Calculated properties

We ran PET-MAD-S 1.6 (machine-learned potential) on TiWN2 [P3m1, no. 156] and found that its energy relative to the P-6m2 order with 8% unlike pairs is -81.14 meV/atom.